First-principles data

| formula | symmetry | method | result |
|---|---|---|---|
| CdI2-type HfTe2 | - | r²SCAN+rVV10 | exfoliation energy per unit area 20.1 meV Å⁻²; non-dispersion part of the exfoliation energy 4.68 meV Å⁻² |
| Bi2SrO4 | C2/m, No. 12 | r²SCAN+rVV10 | exfoliation energy per unit area 22.3 meV Å⁻² |
| TiS2 | R-3m | r²SCAN+rVV10 | exfoliation energy per unit area 21.3 meV Å⁻² |
| NbSeS | P-3m1, No. 164 | r²SCAN+rVV10 | exfoliation energy per unit area 23.34 meV Å⁻² |
| InScTe3 | Cmc21, No. 36 | vdW-DF-cx | exfoliation energy per unit area 19.5 meV Å⁻² |
| rhombohedral Bi2Te3 | - | r²SCAN+U+rVV10 | exfoliation energy per unit area 19.1 meV Å⁻² |
| ThCl2 | P63/mmc, No. 194 | r²SCAN+rVV10 | exfoliation energy per unit area 14.8 meV Å⁻² |
| Ta2NbTe6 | C2/m | r²SCAN+D4 | exfoliation energy per unit area 21.91 meV Å⁻² |
| SnS | Pnma, No. 62 | vdW-DF-cx | exfoliation energy per unit area 37.2 meV Å⁻²; monolayer ionization potential 4.65 eV; net magnetic moment per unit area of a freestanding monolayer 0 μB per nm²; calculated difference between the minimum direct gap and the fundamental band gap of the freestanding monolayer 0.05 eV; calculated bulk-to-monolayer band-gap widening 0.73 eV |
| Sc2BiI2 | R-3m, No. 166 | r²SCAN+D4 | exfoliation energy per unit area 11.23 meV Å⁻² |
| Ge2Te3 | R-3m, No. 166 | optB86b-vdW | exfoliation energy per unit area 26.5 meV Å⁻² |
| InYSe3 | R3m, No. 160 | optB86b-vdW | exfoliation energy per unit area 27.4 meV Å⁻² |